Calculated properties

Within RPBE + harmonic transition-state theory on rescaled r²SCAN geometries and vibrations, chlorine hopping between interstitial positions in TiSi2 (titanium disilicide) in Cmcm (kick-out path with Cl replacing lattice Si, fastest axis [001], HCl and H2 partial pressures of 1 bar each, dilute limit, compound formation neglected) (remark: not checked against measurements; one hop wasn't confirmed by a DFT saddle, so a barrier may be higher; reaching this path from the most stable site may cost more) is found to have a log10 of the permeability in atoms/(m s) (100 °C) of -86.3, a log10 of the permeability in atoms/(m s) (400 °C) of -40.1 and a log10 of the permeability in atoms/(m s) (800 °C) of -18.5.